With HSE06-D3(BJ)//r2SCAN+rVV10, we obtain for the reaction Ge2H6 → GeH2(GeH3)* + H* on non-crystalline HfO2 with 6.7 surface OH groups per square nanometer (surface cell area 1.19 nm²) (remark: not checked against measurements; one patch of a glass that a learned potential made; other bonds change too; the product is barely a minimum) a reaction energy (from the separated reactants to the adsorbed products) of 0.69 eV. Calculations on the reaction C5H13O2Si* + H2O → C5H14O3Si + H* at a full inhibitor layer of trimethoxy(propyl)silane (bound by Si(nPr)(OMe)3 → SiC5H13O2* + CH3O*; 1.7 per nm²) on clean (100)-oriented TiN surface (surface cell area 1.78 nm²) with r2SCAN+rVV10 (remark: this method missed its lab check on layers' densities and losses; other bonds change too) yield an activation barrier (from the adsorbed state) of 1.57 eV, a transition-state energy (relative to the separated reactants) of 0.89 eV and a reaction energy (from the separated reactants to the separated products) of 1.34 eV.